At the CCSD(T)//ωB97X-D3(BJ) level, the gas-phase dissociative electron attachment e⁻ + Mg(OH)(acac) → Mg(OH)⁻ + acac (acac: acetylacetonato) (remark: not checked against measurements) shows a thermochemical threshold energy at 0 K of 4.06 eV.
According to r2SCAN-D4//ωB97X-D3(BJ), the gas-phase dissociative electron attachment e⁻ + Nb(O)H(OiPr)2 → NbO(OiPr)2 + H⁻ (remark: not checked against measurements) has a thermochemical threshold energy at 0 K of 2.43 eV.
At the CCSD(T)//ωB97X-D3(BJ) level, the gas-phase ion-pair formation e⁻ + WCl5(NH2) → WCl4(NH2)⁺ + Cl⁻ + e⁻ (remark: not checked against measurements; some of this molecule's thresholds have a large triples correction) shows a thermochemical threshold energy at 0 K of 6.74 eV.
At the B2GP-PLYP-D3(BJ)//ωB97X-D3(BJ) level, the Co(CO)4⁺ + CF3⁻ channel in the electron-impact ion-pair dissociation of gas-phase Co(CF3)(CO)4 (remark: not checked against measurements; a ground state's spin is unsure) shows a thermochemical threshold energy at 0 K of 8.99 eV.
At the ωB97M-V//ωB97X-D3(BJ) level, the gas-phase dissociative electron attachment e⁻ + GaMe3(thf) → GaMe2(thf) + CH3⁻ (thf: tetrahydrofuran) (remark: not checked against measurements) shows a thermochemical threshold energy at 0 K of 3.35 eV.
According to CCSD(T)//ωB97X-D3(BJ), the gas-phase dissociative ionization e⁻ + Sn(nBu)Cl2 → SnCl2⁺ + nBu + 2 e⁻ (remark: not checked against measurements) has a thermochemical threshold energy at 0 K of 10.91 eV.
At the r2SCAN-D4//ωB97X-D3(BJ) level, the gas-phase dissociative ionization Mn(OH)(Me-amd) + e⁻ → Mn(OH)⁺ + Me-amd + 2 e⁻ (Me-amd: N,N'-dimethylacetamidinato) (remark: not checked against measurements) shows a thermochemical threshold energy at 0 K of 11.15 eV.
At the B2GP-PLYP-D3(BJ)//ωB97X-D3(BJ) level, the gas-phase dissociative electron attachment e⁻ + La(SiMe3)Cl2 → LaCl2 + SiMe3⁻ (remark: not checked against measurements) shows a thermochemical threshold energy at 0 K of 1.59 eV.
At the ωB97M-V//ωB97X-D3(BJ) level, the gas-phase dissociative electron attachment e⁻ + MgCp(OSiMe3) → MgCp⁻ + OSiMe3 (remark: not checked against measurements) shows a thermochemical threshold energy at 0 K of 4.01 eV.
According to PBE0-D3(BJ)//ωB97X-D3(BJ), the gas-phase ion-pair formation e⁻ + BH(NMe2) → BH⁻ + NMe2⁺ (rearranged) + e⁻ (remark: not checked against measurements) has a thermochemical threshold energy at 0 K of 10.40 eV.
According to PBE0-D3(BJ)//ωB97X-D3(BJ), the gas-phase dissociative ionization e⁻ + SeCl(NMe2) → SeCl + NMe2⁺ (rearranged) + 2 e⁻ (remark: not checked against measurements) has a thermochemical threshold energy at 0 K of 8.16 eV.
According to PBE0-D3(BJ)//ωB97X-D3(BJ), the gas-phase dissociative ionization e⁻ + Cu(nacnac)(N2) → Cu(nacnac) + N2⁺ + 2 e⁻ (nacnac: N,N'-dimethyl-2,4-pentanediiminato) (remark: not checked against measurements) has a thermochemical threshold energy at 0 K of 16.36 eV.